DFT results

Li4Br2IClF4 (Amm2) was studied in r²SCAN+SOC, where its electron effective mass equals 2.19 mₑ. Within EV93, Ga2AlB3N2P4 (Cm) is found to have an electron effective mass of 0.27 mₑ.